First-principles data

1. Ni(OH)F (R3m): r2SCAN+U+rVV10 crystallographic density D_x 4.08 g/cm3, signed distance to the hull of all other phases (positive above) 17 meV per atom
2. CuGa2VN4 (Pmn21): r2SCAN meta-GGA crystallographic density D_x 5.73 g/cm3, signed distance to the hull of all other phases (positive above) 152 meV per atom, crystal binding energy relative to isolated atoms 4.69 eV atom⁻¹
3. Ga2Te (P-3m1): r2SCAN+rVV10 crystallographic density D_x 5.36 g/cm3, signed distance to the hull of all other phases (positive above) 127 meV per atom, crystal binding energy relative to isolated atoms 3.01 eV atom⁻¹, density of states at the Fermi level 0.25 per eV per atom
4. CaC2 (I4/mmm): r2SCAN meta-GGA crystallographic density D_x 2.23 g/cm3, signed distance to the hull of all other phases (positive above) 94 meV per atom, crystal binding energy relative to isolated atoms 5.91 eV atom⁻¹ [measured: density 2.222 g/cm³]
5. NbRuIn2Sn3 (Fmmm): r2SCAN meta-GGA crystallographic density D_x 8.31 g/cm3, signed distance to the hull of all other phases (positive above) 93 meV per atom, crystal binding energy relative to isolated atoms 3.98 eV atom⁻¹, density of states at the Fermi level 0.55 per eV per atom
6. Ba4Ti3V(BO3)8 (R-3c): r2SCAN+rVV10 crystallographic density D_x 4.27 g/cm3, signed distance to the hull of all other phases (positive above) 22 meV per atom, crystal binding energy relative to isolated atoms 6.72 eV atom⁻¹
7. SiTe2Se2 (P1): r2SCAN+rVV10 crystallographic density D_x 4.87 g/cm3, signed distance to the hull of all other phases (positive above) 236 meV per atom, crystal binding energy relative to isolated atoms 3.11 eV atom⁻¹
8. NbGe5 (P4/mmm): r2SCAN meta-GGA crystallographic density D_x 6.66 g/cm3, signed distance to the hull of all other phases (positive above) 353 meV per atom, crystal binding energy relative to isolated atoms 4.12 eV atom⁻¹, density of states at the Fermi level 0.42 per eV per atom
9. NiBe2 (P-3m1): r2SCAN meta-GGA crystallographic density D_x 5.00 g/cm3, signed distance to the hull of all other phases (positive above) 42 meV per atom, crystal binding energy relative to isolated atoms 4.39 eV atom⁻¹, density of states at the Fermi level 0.28 per eV per atom
10. Ca4MgCo (F-43m): DFT (PBEsol) crystallographic density D_x 2.34 g/cm3, signed distance to the hull of all other phases (positive above) 116 meV per atom, density of states at the Fermi level 0.79 per eV per atom
11. Mg3N2 (C2/m): r2SCAN meta-GGA crystallographic density D_x 2.71 g/cm3, crystal binding energy relative to isolated atoms 3.76 eV atom⁻¹ [measured: Mg3N2 (Ia-3): cohesive energy 442.96 kcal/mol (enthalpy of atomisation at 298.15 K); Mg3N2 (Mn2O3 type, Ia-3): density 2.712 g/cm³]
12. Rb2Bi3Sc2TiOs3O18 (P3): HSE06 hybrid DFT crystallographic density D_x 7.69 g/cm3
13. Sr2ZnSiS5 (P21): r2SCAN meta-GGA crystallographic density D_x 3.36 g/cm3, signed distance to the hull of all other phases (positive above) 109 meV per atom, crystal binding energy relative to isolated atoms 4.25 eV atom⁻¹
14. Hf2ZrN4 (C2/m): r2SCAN meta-GGA crystallographic density D_x 8.99 g/cm3, crystal binding energy relative to isolated atoms 7.21 eV atom⁻¹
15. SrCu3SbO5 (C2/c): r2SCAN meta-GGA crystallographic density D_x 5.40 g/cm3, signed distance to the hull of all other phases (positive above) 74 meV per atom, crystal binding energy relative to isolated atoms 4.46 eV atom⁻¹
16. HfSi2N4 (Pnma): r2SCAN meta-GGA crystallographic density D_x 5.86 g/cm3, signed distance to the hull of all other phases (positive above) 51 meV per atom, crystal binding energy relative to isolated atoms 6.41 eV atom⁻¹
17. Sc3NbFe6Al2 (P3m1): r2SCAN meta-GGA crystallographic density D_x 5.75 g/cm3, signed distance to the hull of all other phases (positive above) 15 meV per atom, crystal binding energy relative to isolated atoms 4.71 eV atom⁻¹, density of states at the Fermi level 0.47 per eV per atom
18. Re2RuZn2P3 (I4mm): r2SCAN+rVV10 crystallographic density D_x 10.44 g/cm3, signed distance to the hull of all other phases (positive above) 228 meV per atom, crystal binding energy relative to isolated atoms 4.76 eV atom⁻¹, density of states at the Fermi level 0.25 per eV per atom
19. Zn3MoO6 (P2): r2SCAN meta-GGA crystallographic density D_x 5.64 g/cm3, signed distance to the hull of all other phases (positive above) 38 meV per atom, crystal binding energy relative to isolated atoms 4.52 eV atom⁻¹
20. Fe4Ge3F24 (R-3): r2SCAN+U+rVV10 crystallographic density D_x 4.03 g/cm3
21. TlBiTe2 (R-3m): r2SCAN+rVV10 crystallographic density D_x 8.00 g/cm3, signed distance to the hull of all other phases (positive above) -34 meV per atom, crystal binding energy relative to isolated atoms 2.82 eV atom⁻¹ [measured: density 8.06 g/cm³ (rhombohedral, experimental density)]
22. CrNb12O10 (I4mm): r2SCAN meta-GGA crystallographic density D_x 7.47 g/cm3, signed distance to the hull of all other phases (positive above) 31 meV per atom, crystal binding energy relative to isolated atoms 6.64 eV atom⁻¹, density of states at the Fermi level 0.33 per eV per atom
23. WB4 (Immm): r2SCAN meta-GGA crystallographic density D_x 8.83 g/cm3, signed distance to the hull of all other phases (positive above) 127 meV per atom, crystal binding energy relative to isolated atoms 6.67 eV atom⁻¹, density of states at the Fermi level 0.07 per eV per atom [measured: WB4 (P63/mmc): density 10.158 g/cm³]
24. Bi2Se3 (Fddd): r2SCAN+D4 crystallographic density D_x 7.02 g/cm3, signed distance to the hull of all other phases (positive above) 23 meV per atom [measured: Bi2Se3 (hexagonal, R-3m): density 7.5 g/cm³ (298 K)]
25. HfSiF8 (P-4): r2SCAN+rVV10 crystallographic density D_x 3.99 g/cm3, signed distance to the hull of all other phases (positive above) 62 meV per atom, crystal binding energy relative to isolated atoms 5.56 eV atom⁻¹
26. ScWB4 (Cmmm): r2SCAN meta-GGA crystallographic density D_x 7.60 g/cm3, signed distance to the hull of all other phases (positive above) 127 meV per atom, crystal binding energy relative to isolated atoms 6.73 eV atom⁻¹, density of states at the Fermi level 0.07 per eV per atom
27. InAl3As4 (P-43m): r2SCAN meta-GGA crystallographic density D_x 4.26 g/cm3, signed distance to the hull of all other phases (positive above) 11 meV per atom, crystal binding energy relative to isolated atoms 3.64 eV atom⁻¹
28. Nb4Ge3 (I222): r2SCAN meta-GGA crystallographic density D_x 8.19 g/cm3, signed distance to the hull of all other phases (positive above) 137 meV per atom, crystal binding energy relative to isolated atoms 5.71 eV atom⁻¹, density of states at the Fermi level 0.50 per eV per atom
29. Bi2ZnZrO6 (P21/c): r2SCAN+rVV10 crystallographic density D_x 8.56 g/cm3, signed distance to the hull of all other phases (positive above) 46 meV per atom, crystal binding energy relative to isolated atoms 5.09 eV atom⁻¹
30. trirutile Cr2WO6: r2SCAN+U crystallographic density D_x 6.81 g/cm3, signed distance to the hull of all other phases (positive above) -19 meV per atom [measured: density 6.68 g/cm³]
31. ZnPtO2 (P42/mmc): r2SCAN meta-GGA crystallographic density D_x 9.79 g/cm3, signed distance to the hull of all other phases (positive above) 98 meV per atom, crystal binding energy relative to isolated atoms 4.19 eV atom⁻¹
32. CaLa2Fe3Ru3Ge6 (I-4m2): r2SCAN meta-GGA crystallographic density D_x 7.47 g/cm3, signed distance to the hull of all other phases (positive above) 55 meV per atom, crystal binding energy relative to isolated atoms 4.92 eV atom⁻¹, density of states at the Fermi level 0.40 per eV per atom